the reaction HCOOH* → HCO* + OH* on Mo(110) precovered with 2.3 (Cp) per nm², 1.75 nm² cell by harmonic transition-state theory on rev-vdW-DF2 (remark: this method missed its lab check on clean surfaces' barriers) → 200 °C forward rate constant, log10(k/s⁻¹) 11.7, 300 °C forward rate constant, log10(k/s⁻¹) 12.0, 400 °C forward rate constant, log10(k/s⁻¹) 12.2, 300 °C reverse rate constant per site at unit coverages, log10(k/s⁻¹) -0.3
reaction Rh(cod)(Cp)* → Rh(Cp)* + cod* on Rh(211) precovered with 7.3 CO per nm², 1.78 nm² cell, cod: 1,5-cyclooctadiene by harmonic transition-state theory on rev-vdW-DF2 (remark: this method missed its lab check on clean surfaces' barriers; an adsorbate's ring lies on the surface, and has nearly left its metal; the barrier may be far too high, as the path may not begin at the reactant's lowest pose; DFT didn't follow the whole path; may be too fast, as any rise to the separated fragments isn't counted) → 200 °C forward rate constant, log10(k/s⁻¹) 1.9, 300 °C forward rate constant, log10(k/s⁻¹) 3.9, 400 °C forward rate constant, log10(k/s⁻¹) 5.3
reaction (CH3)2NNH2* → N(CH3)2* + NH2* on Ru(0001) precovered with 1.3 dmpd per nm², 1.59 nm² cell, dmpd: 2,4-dimethylpentadienyl by harmonic transition-state theory on RPBE//rev-vdW-DF2 (remark: may be too fast, as any rise to the separated fragments isn't counted) → 200 °C forward rate constant, log10(k/s⁻¹) 8.7, 300 °C forward rate constant, log10(k/s⁻¹) 9.5, 400 °C forward rate constant, log10(k/s⁻¹) 10.1
the reaction H2O2* → OOH* + H* on Ir(111) precovered with 2.5 Me-amd per nm², 1.61 nm² cell, Me-amd: N,N'-dimethylacetamidinate by harmonic transition-state theory on RPBE//rev-vdW-DF2 → 200 °C forward rate constant, log10(k/s⁻¹) 6.1, 300 °C forward rate constant, log10(k/s⁻¹) 7.1, 400 °C forward rate constant, log10(k/s⁻¹) 7.8